First-principles data

Task: estimate the DFT-PBEsol result for cadmium replacing gallium (site 4 of 4) in InGa4Al3As8 (Pm) (1 in 16) (remark: doubtful).
Answer: substitution energy 1.02 eV

Task: estimate the MS-PBEl result for Ge substituting for In in Ti3Ir4In (P4/mmm) (1 in 4) (remark: doubtful: it includes the strain energy of another functional's geometry).
Answer: substitution energy -0.43 eV

Q: What does rVV10 give for chlorine replacing bromine (next to 2 Mg and 1 Ni) in Mg2NiBr6 (C2/m) (1 in 18)?
A: The substitution energy is -0.39 eV.

Task: estimate the PET-OMat-S (machine-learned potential) result for silver replacing indium in Mg7In (C2/m) (1 in 4).
Answer: substitution energy 0.00 eV

Q: What does TM give for iridium replacing aluminum (next to 1 N) in Al6C3N2 (R-3m) (1 in 24) (remark: doubtful: it includes the strain energy of another functional's geometry)?
A: The substitution energy is 3.93 eV.

Q: What does DFT (LDA) give for zirconium replacing lanthanum in LaNiO6At (P312) (1 in 6) (remark: doubtful: it includes the strain energy of another functional's geometry)?
A: The substitution energy is 0.04 eV.

Q: What does PET-OMAD-S (machine-learned potential) give for aluminum replacing zinc in La2Zn2AsSbO2 (P4mm) (1 in 8)?
A: The substitution energy is 0.22 eV.

Q: What does PET-OMat-S (machine-learned potential) give for copper replacing palladium in half-Heusler DyPdBi (1 in 8)?
A: The substitution energy is 1.44 eV.

Task: estimate the DFT-HSE06 result for bismuth replacing yttrium in Y2Pd9Te (P4/mmm) (1 in 4) (remark: doubtful: it includes the strain energy of another functional's geometry).
Answer: substitution energy 2.58 eV

Q: What does optPBE-vdW give for cobalt replacing nickel in Sr2NiCuSb2 (P-6m2) (1 in 4) (remark: doubtful: it includes the strain energy of another functional's geometry)?
A: The substitution energy is 0.77 eV.

Task: estimate the DFT-r2SCAN result for Li substituting for Ge (site 1 of 2) in GeS2 (Fdd2) (1 in 12).
Answer: substitution energy 1.99 eV

Q: What does DFT-HSE06 give for platinum replacing rhodium (next to 12 Ir) in Ir7Rh3 (P-1) (1 in 9)?
A: The substitution energy is 0.44 eV.

Task: estimate the N12 result for tungsten replacing titanium (next to 8 Ti and 4 Zn) in Ti4AuZn (P4/mmm) (1 in 16).
Answer: substitution energy 1.07 eV

Task: estimate the DFT-PBEsol result for sulfur replacing oxygen in Rb2PdN2O4Cl2 (Cmce) (1 in 16).
Answer: substitution energy 1.99 eV

Q: What does DFT-r2SCAN give for barium replacing calcium in CaAl2S4 (I422) (1 in 4)?
A: The substitution energy is -0.69 eV.

Task: estimate the optB86b-vdW result for Sn substituting for Al (10-fold site) in NiAl5 (I4/mcm) (1 in 40) (remark: doubtful: it includes the strain energy of another functional's geometry).
Answer: substitution energy 1.06 eV

Q: What does optB88-vdW give for P substituting for C in Ti3AlC2 (P63/mmc) (1 in 16) (remark: doubtful: it includes the strain energy of another functional's geometry)?
A: The substitution energy is 1.16 eV.

Q: What does DFT-HSE06 give for gold replacing niobium (5-fold site) in tetragonal Nb4N3 (1 in 20)?
A: The substitution energy is 3.98 eV.

Q: What does DFT-HSE06 give for gadolinium replacing yttrium in Y2ScGa2 (P4/mbm) (1 in 12) (remark: doubtful: it includes the strain energy of another functional's geometry)?
A: The substitution energy is 0.24 eV.

Task: estimate the SevenNet-0 (machine-learned potential) result for palladium replacing titanium in A15 Ti3Ir (1 in 24).
Answer: substitution energy -0.51 eV

Q: What does DFT-r2SCAN give for Sn substituting for Al (next to 8 Al, 2 Cu and 2 Ti) in TiAgCuAl9 (P4mm) (1 in 36)?
A: The substitution energy is 0.93 eV.

Q: What does DFT (LDA) give for Cd substituting for Ge (site 2 of 2) in 4H-Ge (P63/mmc) (1 in 72) (remark: doubtful: it includes the strain energy of another functional's geometry)?
A: The substitution energy is 1.20 eV.

Q: What does PET-OMat-S (machine-learned potential) give for bromine replacing iodine in AlICl6 (P2_1) (1 in 6) (remark: doubtful: it includes the strain energy of another functional's geometry)?
A: The substitution energy is 1.08 eV.

Q: What does DFT-HSE06 give for molybdenum replacing tungsten in TiTa6W (Pm-3) (1 in 4)?
A: The substitution energy is 0.01 eV.